Computed values

* H1 Na1 O7 P2 Zn1 (No. 2): HSE06 high-frequency dielectric constant ε_∞ 2.59, real part of the refractive index 1.61, birefringence 0.058, sub-bandgap reflectance 0.055, electronic polarizability α_e 10.7 Å³ per formula unit